DFT results

Calculations on the Y_La defect in La₂Au₄ZnGa₃ in C222 (1/6 substitution) with r²SCAN yield a lattice constant a of 6.294 angstrom, a lattice constant b of 6.310 angstrom, a c lattice constant of 10.37 angstrom, an average of the 16 shortest interatomic distances from the doping site of 3.380 angstrom and a ΔV_atom/V_atom of -1.018 %.
With r²SCAN, we obtain for the S_As defect (site 4 of 4) in Al₄As₃Sb in Cm (16.7% S-doped) a lattice constant a of 13.34 angstrom, a lattice constant b of 8.112 angstrom, a c lattice constant of 9.822 angstrom, an average of the 4 shortest interatomic distances from the doping site of 2.493 angstrom and a ΔV_atom/V_atom of -0.703 %.
Calculations on Sc₃ZrSn₂N₂ in P3m1 with r²SCAN yield a lattice constant a of 3.290 angstrom and a c lattice constant of 14.51 angstrom.
Calculations on the Co_Ni defect (site 1 of 4) in Ti₄Ni₄Ge₃Si₅ in Pm (1/8 substitution) with r²SCAN yield a lattice constant a of 5.802 angstrom, a lattice constant b of 2.998 angstrom, a c lattice constant of 13.15 angstrom, an average of the 6 shortest interatomic distances from the doping site of 2.383 angstrom and a ΔV_atom/V_atom of -0.250 %.
Calculations on Au₃Ag₇Ga in P3 with r²SCAN yield a lattice constant a of 5.746 angstrom and a c lattice constant of 6.974 angstrom.
With r²SCAN, we obtain for InGa₃As₃Sb in P3m1 a lattice constant a of 4.161 angstrom and a c lattice constant of 13.74 angstrom.
Calculations on the Nb_Hf defect (site 1 of 3) in Hf₃Ti₂Se₉Te in P3m1 (1/9 substitution) with r2SCAN+D3(BJ) yield a lattice constant a of 3.676 angstrom, a c lattice constant of 30.99 angstrom, an average of the 6 shortest interatomic distances from the doping site of 2.623 angstrom and a ΔV_atom/V_atom of -1.222 %.
With r²SCAN, we obtain for the Cd_In defect in InBiO₂ in R3̄m (1/7 substitution) a lattice constant a of 3.354 angstrom, a c lattice constant of 20.62 angstrom, an average of the 6 shortest interatomic distances from the doping site of 2.330 angstrom and a ΔV_atom/V_atom of -0.395 %.
With r²SCAN, we obtain for Ga₂S₂Te in I4₁md a lattice constant a of 7.140 angstrom and a c lattice constant of 10.23 angstrom.
With r2SCAN+D3(BJ), we obtain for the Li_Mg defect in MgVI₄ in R3̄m (1/4 substitution) a lattice constant a of 4.098 angstrom, a c lattice constant of 40.29 angstrom, an average of the 6 shortest interatomic distances from the doping site of 2.918 angstrom and a ΔV_atom/V_atom of -2.442 %.
With PBEsol, we obtain for VW₂GeSi₅ in Fmm2 a lattice constant a of 4.520 angstrom, a lattice constant b of 13.57 angstrom, a c lattice constant of 7.849 angstrom, a crystallographic density Dx of 8.717 g/cm3, a mean nearest-neighbour distance of 2.581 angstrom and a shortest interatomic contact of 2.569 angstrom.
With r²SCAN, we obtain for the P_S defect (next to 3 La and 3 Y) in La₅Y₃S₈ in R3̄m (12.5% P-doped) a lattice constant a of 8.146 angstrom, a c lattice constant of 20.14 angstrom, an average of the 6 shortest interatomic distances from the doping site of 2.842 angstrom and a ΔV_atom/V_atom of 1.214 %.
With r²SCAN, we obtain for TiCu₂ in P6/mmm a lattice constant a of 4.218 angstrom, a c lattice constant of 2.528 angstrom, a crystallographic density Dx of 7.458 g/cm3, a mean nearest-neighbour distance of 2.466 angstrom and a shortest interatomic contact of 2.435 angstrom.
With rVV10, we obtain for Cr₂MoS₂Se₄ in P3m1 a lattice constant a of 3.236 angstrom, a c lattice constant of 19.57 angstrom, a crystallographic density Dx of 5.426 g/cm3, a mean nearest-neighbour distance of 2.448 angstrom and an average nearest-neighbor distance around Mo (CN = 6) of 2.441 angstrom.
Calculations on SrS2 in C2/c with r²SCAN yield a lattice constant a of 9.083 angstrom, a lattice constant b of 4.561 angstrom and a c lattice constant of 8.476 angstrom.
With r²SCAN, we obtain for the P_N defect (site 4 of 5) in HfZr₆C₂N₅ in Imm2 (1/10 substitution) a lattice constant a of 3.298 angstrom, a lattice constant b of 4.661 angstrom, a c lattice constant of 23.19 angstrom, an average of the 6 shortest interatomic distances from the doping site of 2.482 angstrom and a ΔV_atom/V_atom of 3.711 %.
Calculations on the Cu_Ag defect in Zr₂AgIn in P4/mmm (1/8 substitution) with r²SCAN yield a lattice constant a of 3.140 angstrom, a c lattice constant of 8.382 angstrom, an average of the 12 shortest interatomic distances from the doping site of 3.016 angstrom and a ΔV_atom/V_atom of -0.742 %.
With r²SCAN, we obtain for BaInBi in P3m1 a lattice constant a of 4.901 angstrom, a c lattice constant of 5.481 angstrom, a crystallographic density Dx of 6.716 g/cm3, a mean nearest-neighbour distance of 3.223 angstrom and an average nearest-neighbor distance around In (CN = 6) of 3.293 angstrom.
Calculations on vanadium at the titanium position in dititanium carbide (Ti₂C) in I4₁/amd (1/16 substitution) with r²SCAN yield a lattice constant a of 6.074 angstrom, a c lattice constant of 8.593 angstrom, an average of the 3 shortest interatomic distances from the doping site of 2.007 angstrom and a ΔV_atom/V_atom of -1.027 %.
In experiments on ZnS (F-43m), a = 5.409 Å (sphalerite, 298 K). Calculations on zinc-blende ZnS with r²SCAN yield a lattice constant a of 5.389 angstrom.
With r²SCAN, we obtain for the Si_Sb defect (site 2 of 2) in La₄Sb₃Bi in I4/mmm (1/12 substitution) a lattice constant a of 6.571 angstrom, a c lattice constant of 13.14 angstrom, an average of the 6 shortest interatomic distances from the doping site of 3.194 angstrom and a ΔV_atom/V_atom of -0.799 %.
With r²SCAN, we obtain for the Pb_Bi defect (site 2 of 2) in La₄Bi₃Te in I4/mmm (6.67% Pb-doped) a lattice constant a of 6.621 angstrom, a c lattice constant of 13.25 angstrom, an average of the 6 shortest interatomic distances from the doping site of 3.273 angstrom and a ΔV_atom/V_atom of 0.118 %.
Calculations on the Ga_Al defect in Sc₃CoAl₃Sn₂ in P31m (1/9 substitution) with r²SCAN yield a lattice constant a of 6.965 angstrom, a c lattice constant of 4.064 angstrom, an average of the 10 shortest interatomic distances from the doping site of 2.825 angstrom and a ΔV_atom/V_atom of -0.049 %.
With r²SCAN, we obtain for ScHfIr₂ in P4/mmm a lattice constant a of 3.131 angstrom and a c lattice constant of 6.952 angstrom.
Calculations on NbMo₃C₄ in Fmm2 with r²SCAN yield a lattice constant a of 5.674 angstrom, a lattice constant b of 5.901 angstrom, a c lattice constant of 10.17 angstrom, a crystallographic density Dx of 8.366 g/cm3, a mean nearest-neighbour distance of 2.182 angstrom and an average nearest-neighbor distance around Mo (CN = 6) of 2.206 angstrom.
Calculations on NbRu₃Ni₂Al₄ in Amm2 with r²SCAN yield a lattice constant a of 3.078 angstrom, a lattice constant b of 4.182 angstrom and a c lattice constant of 20.66 angstrom.
Calculations on CoNiPt₂ in P4/mmm with PBEsol yield a lattice constant a of 2.677 angstrom, a c lattice constant of 3.599 angstrom, a crystallographic density Dx of 16.34 g/cm3, a mean nearest-neighbour distance of 2.612 angstrom, an average nearest-neighbor distance around Co (CN = 12) of 2.634 angstrom and an average nearest-neighbor distance around Ni (CN = 12) of 2.634 angstrom.
Calculations on the P_Se defect (site 1 of 3) in TaW₃S₂Se₆ in P6̄m2 (1/18 substitution) with r2SCAN+D3(BJ) yield a lattice constant a of 3.297 angstrom, a c lattice constant of 25.74 angstrom, an average of the 3 shortest interatomic distances from the doping site of 2.420 angstrom and a ΔV_atom/V_atom of -0.226 %.
Calculations on the Cd_Hg defect (site 1 of 2) in Ag₃Hg₂In₃Te₈ in P4̄ (1/4 substitution) with r²SCAN yield a lattice constant a of 6.533 angstrom, a c lattice constant of 12.90 angstrom, an average of the 4 shortest interatomic distances from the doping site of 2.834 angstrom and a ΔV_atom/V_atom of -0.026 %.
Calculations on Ga2S3 in Cm with r²SCAN yield a lattice constant a of 16.11 angstrom, a lattice constant b of 3.678 angstrom and a c lattice constant of 8.991 angstrom.
With r²SCAN, we obtain for Pt₃BSi₈P₆ in P1 (pair arrangement: intermediate) a lattice constant a of 8.342 angstrom, a lattice constant b of 9.120 angstrom, a c lattice constant of 9.485 angstrom and a d_min(B–B) of 3.324 angstrom.
Calculations on Pd₅Ge in C2/m with r²SCAN yield a lattice constant a of 5.535 angstrom, a lattice constant b of 7.718 angstrom, a c lattice constant of 8.477 angstrom, a crystallographic density Dx of 11.20 g/cm3, a mean nearest-neighbour distance of 2.502 angstrom and a β (conventional cell) of 98.04 degrees.